DFT-PBEsol gives the band of the Al-O stretch of OH bonded to Al and Hf (one mode per cell) at the reacting site after the step O-H* + HfCl4 → O-HfCl3* + HCl on amorphous Al2O3 with a surface OH density of 7.2 nm⁻² (in-plane cell area of 1.1 nm²) (remark: not checked against measurements; one small patch, and a learned potential made the glass; other bonds also changed, which the equation doesn't show; the product may have lower forms) an infrared intensity (per cell, field normal to the surface) of 11 km/mol.
DFT-PBEsol gives Ca/Zr co-substituted wurtzite GaN with cation-site fractions of 16.7% Ca and 16.7% Zr ((0001) film, εxx = εyy = 0%, single SQS cell (Ga32Ca8Zr8N48)) (remark: not checked against measurements) a static permittivity perpendicular to c (at fixed strain) of 12.26 and a static permittivity along c (at fixed strain) of 15.21.
PBEsol on HSE06 geometries predicts that the carbon–zirconium complex (C_O–Zr_Hf) in monoclinic hafnium oxide (charge +1, spin 1/2, on the O site with 3 Hf at a mean 2.08 Å, about C1 symmetry, nucleus: Hf with 6 O at 2.07 to 2.25 Å and 1 C at 2.21 Å, 2.21 Å from the atom with the most spin) has a net spin on the atom (in its Voronoi cell) of 0.022 electrons.
RPBE//rev-vdW-DF2 predicts that Al(CH3)2Cl* dissociation to Al(CH3)2* and Cl* on the Al/Rh-terminated RhAl(110) surface with 15.8 preadsorbed Rh atoms per nm² (in-plane cell area 1.01 nm²) has an energy of the transition state relative to the gas-phase reactant of -0.91 eV and an energy of the transition state less that on the clean surface, both relative to the gas of -0.49 eV.
r2SCAN ΔSCF on HSE06 geometries predicts that a Si atom (bonded to 1 H at 1.48 Å and 3 C at 1.88 Å; bonded to the added H; 0.8 Å into the 4H-SiC from the interface at the Si face (0001) of 4H-SiC) at an O vacancy with added 2 H (charge +2; 1.3 Å into the amorphous SiO2 from the interface at the Si face (0001) of 4H-SiC) in a stack of nitrided SiO2 layer on the basal faces of 4H-SiC (remark: atoms' shifts narrowly missed their lab check; one small model of the interface; the frozen core made Si's shifts 12% too large in test molecules) has a core-level Si 2p binding-energy shift (relative to the same atom without the defect) of 0.36 eV.
HSE06 on r2SCAN geometries gives a Ga atom (bonded to 3 O and 2 H; to 4 O without the defect; 1.87 Å from the defect) at an O vacancy holding two H (charge 0; as two H on metals; the missing O was bonded to 2 Ga and 1 Zn; nearest metals Ga at 1.8 Å, Ga at 1.9 Å, Zn at 2.4 Å, Zn at 2.6 Å and Ga at 3.4 Å) in amorphous Ga-Zn oxide (Ga:Zn = 1:1) (remark: such values missed their lab check; a learned potential made the glass; includes a lasting rearrangement of the glass) a quadrupole coupling C_Q of ⁷¹Ga of 36.2 MHz.
HISS gives Si DB with Si_2O backbonding near the HfO2/Si(001) interface (0.6 Å into the Si from interface 2, the lower (001) face of Si against HfO2, total charge 0, reaction: Si-H + HF → Si-F + H2) (remark: one path at one site in one model; not checked against measurements) an energy of the initial state relative to the neutral passivated site alone and HF in the gas of 0.10 eV, an energy of the transition state relative to the neutral passivated site alone and HF in the gas of 1.32 eV, an energy of the final state relative to the neutral passivated site alone and HF in the gas of -1.16 eV and a reaction energy from separated reactants to separated products of -1.22 eV.
HISS gives Si dangling-bond defect backed by Ge, O and Si, one each, near the interface of HfO2/SiO2 on Si0.5Ge0.5(001) strained to Si (0.4 Å into the Si0.5Ge0.5 from interface 4, the lower (001) face of Si0.5Ge0.5 against SiO2, total charge 0, reaction: Si-H + H2O → Si-OH + H2) (remark: one path at one site in one model; the molecule starts bonded to another atom; not checked against measurements) a forward barrier of 2.59 eV.